Crystal	Symmetry	Functional	Optical dielectric constant (real part, 633 nm)	Imaginary permittivity ε″ at 633 nm
NiPt2O6	P-31m	r²SCAN+U	5.0	3.1
Ir2ZnGe	P4/mmm	r2SCAN	3.7	20
Hf4CuGaC2	P-6m2	r2SCAN	-0.97	13
Sc3AuO	I4/mcm	r2SCAN	2.8	17
Ca2AgZn3Sn4	P-4m2	r2SCAN	3.8	23
PdCu5Zn2	Pbam	r2SCAN	-14	11
CrB-type ZrPd	-	r2SCAN	-2.9	18
Zr2Pt2In	P42/mnm	r2SCAN	4.8	22
RhIrZn4Ge2	P-6m2	r2SCAN	7.0	13
Sc2ZrZn5	I4/mmm	r2SCAN	1.5	21
SrAg2Ga2	I4/mmm	r2SCAN	-18	11
Cs2AgF4	I4/mmm	r2SCAN	1.7	0.07